Simulation summary

Calculations on one N2 molecule in amorphous SiOₓ with x = 1.5 (modelled as Si44O66) (at one cell's bottleneck, in a ring of 10 Si and 9 O atoms, centred 2.48 Å from the nearest atom of the undisturbed glass, closest contact N to O 2.71 Å) with r2SCAN on r2SCAN+rVV10 geometries (remark: not checked against measurements; the glass is a bond-switching model) yield a barrier to permeation (highest point of the easiest path through the glass, relative to the free gas) of 0.38 eV and a barrier to diffusion (highest point of the easiest path through the glass, relative to the lowest site) of 0.44 eV. Calculations on one Kr atom in amorphous phase of Al2SiO5 with r2SCAN on r2SCAN+rVV10 geometries (remark: not checked against measurements; a learned potential made the glass; in some cells one of the path's saddles is unconfirmed, so the barrier may be too low) yield a barrier to permeation (highest point of the easiest path through the glass, relative to the free gas, median over 5 cells) of 3.91 eV. Calculations on one N2 molecule in amorphous phase of CaMgSi2O6 (at one cell's bottleneck, in a ring of 1 Ca, 1 Mg, 4 Si and 6 O atoms, centred 1.71 Å from the nearest atom of the undisturbed glass, closest contact N to Ca 2.47 Å) with r2SCAN on r2SCAN+rVV10 geometries (remark: not checked against measurements; a learned potential made the glass; bonds of the glass change) yield a barrier to permeation (highest point of the easiest path through the glass, relative to the free gas) of 2.22 eV and a barrier to diffusion (highest point of the easiest path through the glass, relative to the lowest site) of 1.42 eV. Calculations on one NO molecule in amorphous SiBCN with 8% H (modelled as Si28B24N54C8H10) (at one cell's bottleneck, in a ring of 2 Si, 5 B, 2 C and 5 N atoms, centred 1.23 Å from the nearest atom of the undisturbed glass, closest contact O to H 1.81 Å) with r2SCAN+rVV10 (remark: not checked against measurements; the glass is a bond-switching model; the search can miss sites where the gas takes an electron or reacts; for the intact gas, which may also react with the glass) yield a barrier to permeation (highest point of the easiest path through the glass, relative to the free gas) of 1.37 eV, a barrier to diffusion (highest point of the easiest path through the glass, relative to the lowest site) of 1.80 eV and a zero-point correction to the barrier to permeation of 0.06 eV.